Computed values

Hg4SeS3 (space group Pmn2_1, no. 31)
functional: HSEsol
formation enthalpy: -0.28 eV per atom

Nb4WSe10 (space group R3m, no. 160)
functional: r²SCAN+rVV10
remark: the magnetic order is undecided
maximum local magnetic moment: 0.53 μ_B
saturation magnetic polarisation J_s: 0.12 T
Fermi-level spin polarization magnitude: 67 %
energy gain of the FM state over the most stable alternative spin configuration: 0.0 meV per magnetic atom

Cu11Ta6O26 (space group P-1), temperature: 300, mass of: Ta, mass: 50.9
functional: Boltzmann equation in r²SCAN+U, with Ta's mass set to 50.9
remark: without scattering by spins
κ_l,avg (300 K, BTE, r2SCAN+U, mass of one element modified): 3.05 W m-1 K-1
κ_L along the highest-κ_L direction with one element's mass modified (BTE, r²SCAN+U, 300 K): 3.60 W m-1 K-1
lattice thermal conductivity along the least conductive direction at 300 K (BTE, r2SCAN+U, atomic mass of one element modified): 2.40 W m-1 K-1
ratio of κ_ph in the most conductive direction to that in the least conductive at 300 K with one element assigned a different mass (BTE, r2SCAN with Hubbard U): 1.50
mean lattice thermal conductivity κ_l at 300 K with all elements monoisotopic and one assigned a different mass (Boltzmann transport, r2SCAN with a Hubbard U): 3.05 W m-1 K-1
κ_lat(300 K) along the a axis from the BTE with r2SCAN+U force constants and mass substitution on one element: 3.14 W m-1 K-1

zinc-blende GaP (space group F-43m, no. 216)
functional: a thermal average over PBEsol's bands (fitted to HSE06's, with spin-orbit coupling)
hole conductivity effective mass (HSE06 bands): 0.494 m_0

La2Ir4ZnGe3 (space group P-4m2)
functional: r²SCAN
magnetic moment: 0.00 μB/atom

Fe3Ni8 (space group C2/m)
functional: r²SCAN
formation enthalpy: -0.10 eV per atom

NaBaBi (space group P-62m)
functional: r²SCAN
phonon thermal conductivity κ_ph in the direction where it is highest, from the Boltzmann equation with r2SCAN at 300 K: 2.17 W m-1 K-1

Al5As3Se3 (space group Pmm2, no. 25)
functional: r²SCAN
mean atomic volume: 24.1 Å³/atom

Y2AuTe (space group Cmcm)
functional: r²SCAN
mean atomic volume: 26.8 Å³/atom

La2SnO2 (space group I4/mmm, no. 139)
functional: r²SCAN+rVV10
width of the transparency window above the lowest plasmon: 0.68 eV
spectral bandwidth of optical hyperbolicity: 1.66 eV
C* (CIE L*C*h): 36
L* colour parameter: 46
a* (redness/greenness): 29
b* color value (+ yellow, − blue): -21

K2SeS2 (space group Cmc2_1, no. 36)
functional: DD-RSH-CAM with spin-orbit coupling
calculated E_g: 2.79 eV

Zr3WN6 (space group Iba2, no. 45)
functional: HSE
calculated E_g: 2.32 eV

La4Al2O9(011) slab (space group P2_1/c, no. 14)
functional: r²SCAN
E_surf: 1.12 J m-2

MgBe2Te3 (space group Cmc2_1, no. 36), temperature: 300
functional: r²SCAN
phonon thermal conductivity κ_ph in the direction where it is highest, from the Boltzmann equation with r2SCAN at 300 K: 18.33 W m-1 K-1
isotropic average of the lattice thermal conductivity tensor at 300 K without isotopic disorder (phonon Boltzmann equation, r2SCAN meta-GGA): 20.22 W m-1 K-1
τ_4ph⁻¹/τ_tot⁻¹ for heat-carrying modes (r2SCAN-BTE, T = 300 K): 11.9 %
phonon mean free path at 50% cumulative lattice thermal conductivity at 300 K (BTE, r2SCAN): 123.9 nm
lattice contribution to the thermal conductivity along a at 300 K (Boltzmann transport, r2SCAN functional): 15.33 W m-1 K-1
r2SCAN lattice thermal conductivity κ_L in the b direction at 300 K from the phonon Boltzmann equation: 17.13 W m-1 K-1

TaGa2(001) slab (space group I4_1/amd, no. 141)
functional: r²SCAN
E_surf: 1.47 J m-2

Pr2OS2 (space group P21/c)
functional: the Bethe-Salpeter equation (on r²SCAN's bands, from G0W0's gap)
remark: 4f levels left out
calculated excitation energy of the lowest bright exciton (using the G0W0 quasiparticle gap): 3.58 eV